Simulation summary

## cubic NiCuAl₂ (Fm3̄m, No. 225)
r2SCAN results
energy of formation: -0.47 eV/atom

## Ti3Mo2In (P4/mmm)
r2SCAN results
energy of formation: -0.20 eV/atom

## bixbyite-type Cr₂O₃
r2SCAN+U results
energy of formation: -2.31 eV/atom
experiment: Cr2O3 (trigonal, R-3c): formation enthalpy = -1141 kJ/mol, or -2.365 eV/atom

## cubic Lu₂Fe₂O₇ (Fd3̄m, No. 227)
r2SCAN+U results
energy of formation: -2.55 eV/atom

## tetragonal Th₃Si₂ (P4/mbm, No. 127)
r2SCAN results
energy of formation: -0.68 eV/atom
experiment: formation enthalpy = -279.6 kJ/mol (298 K)

## monoclinic SrBe₂(PO₄)₂ (P2₁/c, No. 14)
r2SCAN results
energy of formation: -2.93 eV/atom

## tetragonal BaIrGeBi (P4/nmm, No. 129)
r2SCAN+rVV10 results
energy of formation: -0.65 eV/atom

## trigonal NaCoGaF₆ (P3̄1c, No. 163)
r2SCAN+U results
energy of formation: -2.78 eV/atom

## orthorhombic BaMnSnSe₄ (Fdd2, No. 43)
r2SCAN+rVV10 results
energy of formation: -1.18 eV/atom

## orthorhombic Cs₃HSe (Pmmn, No. 59)
r2SCAN+rVV10 results
energy of formation: -0.87 eV/atom

## rhombohedral Ba₂Au₆GaSi₂ (R3̄m, No. 166)
r2SCAN results
energy of formation: -0.49 eV/atom

## monoclinic NaPtVO₅ (C2/c, No. 15)
r2SCAN results
energy of formation: -1.73 eV/atom

## trigonal TbGaTeO₆ (P312, No. 149)
r2SCAN results
energy of formation: -2.25 eV/atom

## monoclinic FrRbSnO₃ (C2/c, No. 15)
r2SCAN results
energy of formation: -1.72 eV/atom

## monoclinic KCrSnO₄ (Pm, No. 6)
r2SCAN+U results
energy of formation: -2.09 eV/atom

## cubic WFe₄Ru (F4̄3m, No. 216)
r2SCAN results
energy of formation: 0.13 eV/atom

## ScRhSn2 (Cmcm)
r2SCAN results
energy of formation: -0.63 eV/atom

## monoclinic Ag₂SnF₈ (C2/m, No. 12)
r2SCAN results
energy of formation: -1.91 eV/atom

## monoclinic Ca₄GeBr₄ (C2/m, No. 12)
r2SCAN+rVV10 results
energy of formation: -1.79 eV/atom

## Y3Rh3In2Sn (Amm2)
r2SCAN results
energy of formation: -0.87 eV/atom

## CaMg2N2 (P-3m1)
r2SCAN results
energy of formation: -0.98 eV/atom

## monoclinic Pb₂CeF₈ (C2/m, No. 12)
r2SCAN+rVV10 results
energy of formation: -3.26 eV/atom

## monoclinic Cd₂BeBr₆ (C2/c, No. 15)
r2SCAN+rVV10 results
energy of formation: -1.01 eV/atom

## triclinic NiCu₂Zn₉ (P1̄, No. 2)
r2SCAN results
energy of formation: -0.09 eV/atom